Calculated properties

[optB88-vdW//r²SCAN+rVV10] bare W(110) surface, full inhibitor layer of trichloro(propyl)silane (bound by Si(nPr)Cl3 → SiC3H7* + 3 Cl*), 1.48 nm² supercell, coverage of 1.3 molecules/nm² (remark: r2SCAN+rVV10 missed its lab check on layers' densities and losses): mean ΔE_rxn per molecule = -4.71 eV, reaction energy of putting back the most weakly held molecule = -4.79 eV
[transition-state theory on r²SCAN+rVV10] a-Si3N4 with 4.3 NH2/nm² and 4.3 NH/nm², reaction C11H19O2* + H2 → Hthd + H* at a full inhibitor layer of 2,2,6,6-tetramethyl-3,5-heptanedione (enol) (bound by Hthd + NH2* → C11H19O2* + NH3; 1.7 per nm²), 10 Pa gas pressure, 1.16 nm² cell (remark: this method missed its lab check on layers' densities and losses; its edge-sharing tetrahedra may be unusually reactive; one patch of a glass that a learned potential made; the slab has a lower form): Arrhenius activation energy of the gaseous product's desorption step, 250 °C = 0.68 eV, log₁₀ of the Arrhenius prefactor for desorption of the gaseous reaction product, in s⁻¹, at 250 °C = 18.3, log10 k_des (k_des in s⁻¹) for the gaseous product at 250 °C = 11.7
[B2GP-PLYP-D3(BJ)//ωB97X-D3(BJ)] the gas-phase dissociative ionization e⁻ + SnMeF → SnF⁺ + CH3 + 2 e⁻ (remark: not checked against measurements): 0 K thermochemical threshold energy = 9.58 eV
[r²SCAN molecular dynamics] bare Al(100) surface, recoil ejection of Al from the surface, kick along the outward normal to the Al atom, which has 8 Al-Al bonds to the surface and is outermost, 1.27 nm² cell at 0 K (remark: this method missed its lab check on differences between elements' cohesive energies): recoil energy threshold = 4.33 eV, ratio of the threshold recoil energy T_th to the fixed-atom removal energy E_rem = 1.03
[rev-vdW-DF2//r²SCAN+rVV10] Ge(001)-(2×1):H, reaction H* + H* → H2(g) (recombinative desorption; both atoms leave one Ge atom) with both atoms from the first of two neighbouring top atoms that aren't dimerised (GeH-H and GeH-H), surface cell area 2.56 nm² (remark: not checked against measurements; includes a rearrangement after desorption): product desorption energy = -0.16 eV
[r²SCAN+rVV10] bare Pt(111) surface, reaction HfCl4 → HfCl3* + Cl*, 1.07 nm² surface unit cell (remark: this method missed its lab check on barriers; its electronic state is in doubt): activation energy from the adsorbed state = 0.32 eV, transition-state energy referenced to the reactants at infinite separation = -1.68 eV
[rev-vdW-DF2] single H-for-Sc substitution 0.2 Å under the mixed Al–Sc termination of Al3Sc(111), H sits at the side of the vacancy, whose formation is included (remark: this method missed its lab check on pure metals): substitution energy (H taken from gaseous ½ H2, Sc returned to solid Sc) = 2.15 eV, ΔE_seg (this site minus the equivalent site at 4.9 Å depth) = -0.70 eV
[HSE06 on r²SCAN geometries] cubic indium arsenide InAs (F-43m), slip by 1/2[1-10] on the (111) plane, shuffle plane, 2% in-plane biaxial tension (remark: not checked against measurements; the cell has little or no gap): γ_us (normal relaxation only) = 948 mJ/m²